First-principles data

Formula & Case & Theory & Remark & Isotropic component of the phosphorus-31 hyperfine tensor [MHz] & ³¹P anisotropic hyperfine coupling constant b (A∥ = a + 2b) [MHz] \\
\hline
β-silicon nitride & phosphorus–hafnium complex (P_Si–Hf_Si), charge 0, spin 1/2, about C1 symmetry, nucleus: P with 4 N at 1.57 to 1.67 Å, part of the defect, 3.07 Å from the atom with the most spin & DD-PBE0 on HSE06 geometries & this charge is never the stable one; the isotropic part lacks core polarization & 279 & 11.8 \\
InP (indium(III) phosphide) & hydrogen–boron complex (H_i–B_In), charge 0, spin 1/2, about C3v symmetry, nucleus: P with 1 H at 1.94 Å and 3 In at 2.54 Å, with the most spin & HSE & this charge is never the stable one; the isotropic part lacks core polarization & 452 & 198 \\
GaP (gallium(III) phosphide) & substitutional platinum on the gallium site (Pt_Ga), charge -2, spin 1/2, about Cs symmetry, nucleus: P with 3 Ga at 2.31 to 2.32 Å and 1 Pt at 2.33 Å, 2.33 Å from the atom with the most spin & PBEsol on HSE06 geometries & the isotropic part lacks core polarization; in a test radical the isotropic part was over 25% off the all-electron value & -11.1 & 5.39 \\